Simulation summary

Within r²SCAN+rVV10, layered hexagonal (held flat) ZnO (clamped to the wurtzite phase's (0001) plane at -3% biaxial strain) is found to have an average Bader charge per Zn atom of 1.30 e and an average Bader charge per O atom of -1.30 e. wurtzite ZnO with Li on 4.17% of the cation sites and Al on 4.17% of the cation sites (stress-free, one quasi-random Zn44Li2Al2O48 cell) was studied in r²SCAN+rVV10, where its average Bader charge per Zn atom equals 1.29 e, its average Bader charge per Li atom equals 0.89 e, its average Bader charge per Al atom equals 2.56 e and its average Bader charge per O atom equals -1.32 e. Within r²SCAN+rVV10, zinc blende ZnO with Cd on 25% of the cation sites (stress-free, one quasi-random Zn36Cd12O48 cell) is found to have an average Bader charge per Zn atom of 1.28 e, an average Bader charge per Cd atom of 1.20 e and an average Bader charge per O atom of -1.26 e. rock salt Zn0.67Mg0.33O with uncompensated vacancies on 6.25% of the O sites (stress-free, Zn₃₂Mg₁₆O₄₅ SQS supercell, one configuration) was studied in r²SCAN+rVV10, where its average Bader charge per Zn atom equals 1.20 e, its average Bader charge per Mg atom equals 1.75 e and its average Bader charge per O atom equals -1.47 e. Zn-doped polar orthorhombic Hf₀.₅Zr₀.₅O₂ (Pca2₁) with Zn on 6.25% of cation sites and charge-compensating vacancies on 3.12% of O sites (stress-free, Hf₁₅Zr₁₅Zn₂O₆₂ SQS supercell, one configuration) was studied in r²SCAN+rVV10, where its average Bader charge per Zn atom equals 1.37 e, its average Bader charge per Hf atom equals 2.72 e, its average Bader charge per Zr atom equals 2.69 e and its average Bader charge per O atom equals -1.35 e. layered hexagonal phase of ZnO with a magnesium cation fraction of 25%, constrained to stay flat (stress-free, Zn₃₆Mg₁₂O₄₈ SQS supercell, one configuration) was studied in r²SCAN+rVV10, where its average Bader charge per Zn atom equals 1.30 e, its average Bader charge per Mg atom equals 1.74 e and its average Bader charge per O atom equals -1.41 e. rock salt-type ZnO:Ca (25% of cations) (stress-free, Zn₃₆Ca₁₂O₄₈ SQS supercell, one configuration) was studied in r²SCAN+rVV10, where its average Bader charge per Zn atom equals 1.30 e, its average Bader charge per Ca atom equals 1.52 e and its average Bader charge per O atom equals -1.36 e. Within r²SCAN+rVV10, antipolar orthorhombic (Pbca) Hf0.5Zr0.5O2 with Zn on 3.12% of the cation sites and compensating vacancies on 1.56% of the O sites (stress-free, one quasi-random Zr16Hf15ZnO63 cell) is found to have an average Bader charge per Zn atom of 1.38 e, an average Bader charge per Hf atom of 2.73 e, an average Bader charge per Zr atom of 2.69 e and an average Bader charge per O atom of -1.35 e. Within r²SCAN+rVV10, O-deficient, Zn-doped monoclinic Hf₀.₅Zr₀.₅O₂ (P21/c), 3.12% of cation sites holding Zn and 1.56% of O sites empty for charge neutrality (epitaxially strained to the (001) plane of the polar phase at 0% biaxial strain, in its own lowest-energy orientation, single Zr₁₆Hf₁₅ZnO₆₃ SQS) is found to have an average Bader charge per Zn atom of 1.37 e, an average Bader charge per Hf atom of 2.72 e, an average Bader charge per Zr atom of 2.68 e and an average Bader charge per O atom of -1.35 e. Within r²SCAN+rVV10, layered hexagonal phase of ZnO with a magnesium cation fraction of 16.7%, constrained to stay flat (film constrained in plane to the (0001) net of the wurtzite phase, equibiaxial strain +2%, alloy modeled by one Zn₄₀Mg₈O₄₈ SQS) is found to have an average Bader charge per Zn atom of 1.30 e, an average Bader charge per Mg atom of 1.74 e and an average Bader charge per O atom of -1.38 e. wurtzite Zn0.67Mg0.33O with Sc on 4.17% of the cation sites and compensating vacancies on 2.08% of the cation sites (stress-free, one quasi-random Zn29Mg16Sc2O48 cell) was studied in r²SCAN+rVV10, where its average Bader charge per Zn atom equals 1.28 e, its average Bader charge per Mg atom equals 1.74 e, its average Bader charge per Sc atom equals 2.04 e and its average Bader charge per O atom equals -1.44 e. Within r²SCAN+rVV10, wurtzite ZnO with Mg on 25% of the cation sites, with the dopants filling whole columns along c (stress-free, Zn36Mg12O48 cell) is found to have an average Bader charge per Zn atom of 1.28 e, an average Bader charge per Mg atom of 1.73 e and an average Bader charge per O atom of -1.39 e.